Si₂H₆ adsorbed on a (211) iridium surface already carrying 1.6 acetylacetonate groups per square nanometer, 1.82 nm² cell, acac: acetylacetonate | rev-vdW-DF2 (remark: this method missed its lab check on clean surfaces; it may split as it lands; the layer has a lower arrangement that the search missed) | E_ads (negative if bound): -0.52 eV
HfCp(NMe2)3 adsorbed on fluorinated bixbyite In2O3(111), with 3.4 bridging F per nm², coverage 0.56 per nm², intact | rev-vdW-DF2//r2SCAN+rVV10 (remark: not checked against measurements; a bond of the surface opens) | adsorption energy E_ads (negative = exothermic): -1.98 eV
CF₂ on hexagonal La₂O₃(0001) fluorinated to 15.0 F per nm², coverage 0.83 per nm², intact | ωB97M-V//r2SCAN+rVV10 (remark: not checked against measurements; one of several forms of this termination; the surface is metastable, as it has a lower form) | adsorption energy E_ads (negative = exothermic): -0.53 eV
aniline adsorbed on fluorinated bixbyite Y2O3(111), with 9.3 F per nm², coverage 0.52 per nm², intact | RPBE-D3//r2SCAN+rVV10 (remark: not checked against measurements; one of several forms of this termination) | adsorption energy E_ads (negative = exothermic): -0.94 eV